Calculated properties

lone Rh atom on a substrate-free pristine 1T-HfS₂ single layer, adatom at its adsorption site, supercell with 48 sheet atoms
functional: r2SCAN+rVV10
highest occupied eigenvalue aligned to the electrostatic vacuum potential on the atom's side: -5.77 eV
lowest unoccupied level relative to vacuum on the atom side: -5.41 eV

one Pd atom on free-standing monolayer 1H-MoTe2 with one Te vacancy in the upper face, where it lands from above, in a periodic sheet of 62 atoms
functional: HSE06+rVV10 on r2SCAN+rVV10 geometries
highest occupied eigenvalue aligned to the electrostatic vacuum potential on the atom's side: -5.28 eV
lowest unoccupied level relative to vacuum on the atom side: -3.94 eV

one Mg atom on suspended single-layer 1H-WSe₂ with a vacancy cluster of one W plus three nearest-neighbour Se atoms, cut from the top face, relaxed adsorption geometry, approach from above, periodic sheet of 77 atoms
functional: HSE06+rVV10 on r2SCAN+rVV10 geometries
highest occupied eigenvalue aligned to the electrostatic vacuum potential on the atom's side: -5.41 eV
lowest unoccupied level relative to vacuum on the atom side: -4.52 eV

one Mo atom on substrate-free monolayer 1H-WS₂ with an isolated O_S point defect in the top S sublayer, relaxed adsorption geometry, approach from above, periodic sheet of 81 atoms
functional: HSE06+rVV10 on r2SCAN+rVV10 geometries
highest occupied eigenvalue aligned to the electrostatic vacuum potential on the atom's side: -5.15 eV
lowest unoccupied level relative to vacuum on the atom side: -3.60 eV

one Na atom on a free-standing 1H-MoS₂ monolayer with a top-bottom S vacancy pair at the closest possible separation, adatom at its adsorption site, supercell with 79 sheet atoms
functional: r2SCAN+rVV10
highest occupied eigenvalue aligned to the electrostatic vacuum potential on the atom's side: -4.81 eV
lowest unoccupied level relative to vacuum on the atom side: -4.20 eV

lone platinum atom on a free-standing one-layer 1H-WSe₂ membrane with one missing Se atom in the top face, relaxed adsorption geometry, approach from above, periodic sheet of 80 atoms
functional: HSE06+rVV10 on r2SCAN+rVV10 geometries
highest occupied eigenvalue aligned to the electrostatic vacuum potential on the atom's side: -5.49 eV
lowest unoccupied level relative to vacuum on the atom side: -3.66 eV

one W atom on free-standing monolayer 1H-MoTe2 with O in place of one Te of the upper face, where it lands from above, in a periodic sheet of 63 atoms
functional: HSE06+rVV10 on r2SCAN+rVV10 geometries
highest occupied eigenvalue aligned to the electrostatic vacuum potential on the atom's side: -5.12 eV
lowest unoccupied level relative to vacuum on the atom side: -4.06 eV

one Li atom on free-standing monolayer 1H-WSe2 with two neighbouring Se vacancies in the upper face, where it lands from above, in a periodic sheet of 79 atoms
functional: HSE06+rVV10 on r2SCAN+rVV10 geometries
highest occupied eigenvalue aligned to the electrostatic vacuum potential on the atom's side: -4.79 eV
lowest unoccupied level relative to vacuum on the atom side: -3.85 eV

single Bi atom on freestanding 1T-HfSe₂ monolayer with two Se vacancies at nearest sites on opposite faces, adatom at its adsorption site, supercell with 46 sheet atoms
functional: HSE06+rVV10 on r2SCAN+rVV10 geometries
remark: the spin state depends on the k-mesh
highest occupied eigenvalue aligned to the electrostatic vacuum potential on the atom's side: -5.08 eV
lowest unoccupied level relative to vacuum on the atom side: -4.76 eV

one V atom on a free-standing pristine MoS₂ monolayer with the trigonal prismatic 1H structure, adatom at its adsorption site, supercell with 81 sheet atoms
functional: HSE06+rVV10 on r2SCAN+rVV10 geometries
highest occupied eigenvalue aligned to the electrostatic vacuum potential on the atom's side: -4.73 eV
lowest unoccupied level relative to vacuum on the atom side: -3.88 eV

Ti single atom on free-standing 1L h-BN with a 5-7-7-5 Stone-Wales defect, relaxed adsorption geometry, approach from above, periodic sheet of 72 atoms
functional: HSE06+rVV10 on r2SCAN+rVV10 geometries
remark: the atom heals the defect
highest occupied eigenvalue aligned to the electrostatic vacuum potential on the atom's side: -3.79 eV
lowest unoccupied level relative to vacuum on the atom side: -2.31 eV

one Ir atom on free-standing monolayer 1H-MoSe2 with a vacancy of one Mo and three of its Se neighbours (cut from the upper face), where it lands from above, in a periodic sheet of 77 atoms
functional: HSE06+rVV10 on r2SCAN+rVV10 geometries
highest occupied eigenvalue aligned to the electrostatic vacuum potential on the atom's side: -5.60 eV
lowest unoccupied level relative to vacuum on the atom side: -4.62 eV

Ru adatom on free-standing 1H-WSe₂ monolayer with a WSe_6 vacancy, one W removed with all six nearest Se, adatom at its adsorption site, supercell with 74 sheet atoms
functional: HSE06+rVV10 on r2SCAN+rVV10 geometries
highest occupied eigenvalue aligned to the electrostatic vacuum potential on the atom's side: -5.51 eV
lowest unoccupied level relative to vacuum on the atom side: -4.76 eV

Cu/GaSe monolayer with one upper-face Se monovacancy (one Cu atom, no substrate), relaxed adsorption geometry, approach from above, periodic sheet of 63 atoms
functional: HSE06+rVV10 on r2SCAN+rVV10 geometries
highest occupied eigenvalue aligned to the electrostatic vacuum potential on the atom's side: -4.97 eV
lowest unoccupied level relative to vacuum on the atom side: -4.03 eV

free-standing monolayer 1H-MoS₂ with a 21.8°, S-S-bonded 5-7 tilt boundary and one adsorbed Cr atom, adatom at its adsorption site, supercell with 120 sheet atoms
functional: HSE06+rVV10 on r2SCAN+rVV10 geometries
remark: the cell has a second, opposite boundary
highest occupied eigenvalue aligned to the electrostatic vacuum potential on the atom's side: -5.80 eV
lowest unoccupied level relative to vacuum on the atom side: -5.42 eV

free-standing pristine monolayer 1H-MoS2, at 4% biaxial tension
functional: r2SCAN+rVV10
highest occupied molecular orbital (HOMO) energy with respect to vacuum: -5.91 eV
E_LUMO vs. vacuum: -5.02 eV